DFT results

[HSE03] TiPdZn2 in F-43m, neutral Pd-on-Zn antisite (next to 4 Pd and 4 Zn), 32-atom cell: density of states within about 0.4 eV of the Fermi level = 0.477 states/eV per atom
[PET-OMAD-S (machine-learned potential)] HfNb5Pd4Al6 in Amm2: energy of formation = -0.32 eV per atom
[LDA] Cd6STe5 in P3m1, neutral Cd monovacancy (site 4 of 6), 36-atom cell (remark: doubtful): net spin moment of the cell = 0.221 μB, largest spin moment on one atom = 0.057 μB
[r2SCAN] CaAu3Zn3, slab model of the (0001) surface, about 10 Å thick (on the ordered crystal's own axes), with Sr for the outermost Ca: density of states within about 0.2 eV of the Fermi level = 0.356 states/eV per atom